[r²SCAN + SOC] SrAu2Br8 [I422]: valence-band spin splitting Δv = 0.00 meV, conduction-band spin splitting = 0.00 meV
[r²SCAN shifted to the HSE06 gap] CdZnO2 [Cmc21]: theoretical onset–gap separation (E_onset − E_gap) = 0.09 eV, energy at which direct absorption first reaches 10 per micrometre = 2.38 eV, linear absorption coefficient (direct transitions, 589 nm) = 8.7 per μm, photovoltaic efficiency limit of a 0.5 μm film from direct optical transitions = 30.4 %
[r2SCAN] FeNi2Rh5 [I4/mmm]: magnetic moment at the Fe site = 3.35 μ_B, magnetic moment at the Ni site = 0.87 μ_B
[r²SCAN+U] BaNiCr2O8 [R-3]: theoretical minimum direct band gap = 2.67 eV
[r2SCAN] HfRhSn [P-62c]: ⟨ε2^inter⟩ (800–2500 nm) = 21
[r2SCAN] Hf2CoNi6 [C2/m]: E_f = -0.38 eV per atom
[r²SCAN+rVV10] La4Bi2SbN2 [C2/m]: reflectivity at 450 nm = 36 %, reflectivity at 550 nm = 43 %, reflectivity at 633 nm = 42 %, reflectivity at 650 nm = 42 %
[HSE06] GaCrIrO6 [P42nm]: theoretical E_gap = 0.83 eV
[r²SCAN+rVV10 shifted to the HSE06 gap] Pb4GeTe5 [I4]: refractive index for 589 nm light polarised normal to the c axis = 6.78, refractive index along the c axis at 589 nm = 7.15
[r²SCAN+rVV10] C6H5BKN3 [P-1]: elastic modulus c24 = 1.1 GPa, elastic modulus c25 = -0.5 GPa, elastic modulus c26 = 0.9 GPa, elastic modulus c34 = 2.2 GPa, elastic modulus c35 = 0.2 GPa, elastic modulus c36 = 0.7 GPa
[r2SCAN] Zr7Pd3 [P63mc]: mean atoms-in-molecules (AIM) charge on Zr = 0.93 e, mean atoms-in-molecules (AIM) charge on Pd = -2.17 e
[r2SCAN] Ru2Sb2O7 [Fd-3m]: bulk modulus B0 = 181 GPa
[r2SCAN] Hf4CuC2 [Cmcm]: PDOS(EF) of hafnium 5d orbitals per eV per atom of Hf = 0.54, PDOS(EF) of copper 3d orbitals per eV per atom of Cu = 0.14, PDOS(EF) of carbon 2p orbitals per eV per atom of C = 0.097
[r²SCAN+U+rVV10 shifted to the HSE06 gap] VSe2F5 [P-1]: energy at which direct absorption first reaches 10 per micrometre = 1.00 eV, photovoltaic efficiency limit of a 0.5 μm film from direct optical transitions = 25.0 %
[r²SCAN shifted to the HSE06 gap] Y2HfO5 [Pnma]: n∞ = 1.95, high-frequency dielectric constant = 3.79, n(589 nm) = 1.98, optical birefringence (λ → ∞) = 0.033, 589 nm birefringence = 0.034, Abbe number = 45
[r2SCAN] CaPd2O4 [I41/a]: elastic modulus c16 = 23.0 GPa